evGW@r2SCAN predicts that ScGa2Al4P7 (Imm2) has a computed direct gap Eg,dir of 2.238 eV.
PBEsol predicts that Al3B3N3SbP2 (P31m) (-0.75% biaxial strain in the (0001) plane) has an average volume per atom of 12 Å3/atom.